Task: estimate the LDA result for the (110) surface of cotunnite (PbCl2) in Pnma (3.6 Å film) (remark: doubtful: it includes the strain energy of another functional's geometry).
Answer: surface energy per unit area 0.33 J/m2

Q: What does MACE-MPA-0 (machine-learned potential) give for the (001) surface of CoAsTe in P213 (14.8 Å film)?
A: The surface energy per unit area is 0.67 J/m2.

Task: estimate the WC result for a (110)-oriented monoclinic Ni2Cu surface in C2/c, No. 15 (10.7 Å thin film) (remark: doubtful: it includes the strain energy of another functional's geometry).
Answer: surface energy per unit area 2.74 J/m2

Q: What does PBEsol give for the (10-10) surface of HfN in P63/mmc (8.1 Å film)?
A: The surface energy per unit area is 2.38 J/m2.

Q: What does LDA give for a (110)-oriented cubic NbCr surface in Pm-3m, No. 221 (8.7 Å thin film) (remark: doubtful: it includes the strain energy of another functional's geometry)?
A: The surface energy per unit area is 3.02 J/m2.

Task: estimate the r²SCAN+SOC result for a (110)-oriented tetragonal Sc3Zr surface in P4/mmm, No. 123 (4.5 Å thin film) (remark: doubtful: it includes the strain energy of another functional's geometry).
Answer: surface energy per unit area 1.19 J/m2

Q: What does SevenNet-l3i5+D3(BJ) (machine-learned potential) give for a (001)-oriented orthorhombic MgSi2O5 surface in Cmcm, No. 63 (9.6 Å thin film)?
A: The surface energy per unit area is 1.07 J/m2.

Task: estimate the PBEsol result for a (001)-oriented monoclinic Ni8Ga2Sb surface in C2/m, No. 12 (5.5 Å thin film).
Answer: surface energy per unit area 2.19 J/m2

Task: estimate the HISS result for a (010)-oriented orthorhombic In3Al2As4Sb surface in Imm2, No. 44 (8.5 Å thin film) (remark: doubtful: it includes the strain energy of another functional's geometry).
Answer: surface energy per unit area 0.66 J/m2

Q: What does r2SCAN give for the (010) surface of Zr2Ti2C3 in C2/m (8.1 Å film)?
A: The surface energy per unit area is 3.06 J/m2.

Task: estimate the vdW-DF result for the (110) surface of FeIr2Ni8 in C2/m (6.8 Å film) (remark: doubtful: it includes the strain energy of another functional's geometry).
Answer: surface energy per unit area 2.43 J/m2

Task: estimate the HSE06 result for the (010) surface of PtNi2Cu3 in Cm (6.5 Å film) (remark: doubtful: it includes the strain energy of another functional's geometry).
Answer: surface energy per unit area 1.06 J/m2

Task: estimate the PET-OMat-S (machine-learned potential) result for a (11-20)-oriented trigonal TlCdSbCl6 surface in P312, No. 149 (10.2 Å thin film).
Answer: surface energy per unit area 0.11 J/m2

Task: estimate the HSE06 result for a (110)-oriented monoclinic Ba8ZnGa2 surface in C2/m, No. 12 (5.5 Å thin film) (remark: doubtful: it includes the strain energy of another functional's geometry).
Answer: surface energy per unit area 0.23 J/m2

Task: estimate the r2SCAN result for a (110)-oriented cubic InNiGe surface in F-43m, No. 216 (8.4 Å thin film).
Answer: surface energy per unit area 1.03 J/m2

Task: estimate the r2SCAN result for a (010)-oriented orthorhombic ordered Hf0.2Ti0.8N surface in Immm, No. 71 (4.3 Å thin film).
Answer: surface energy per unit area 1.58 J/m2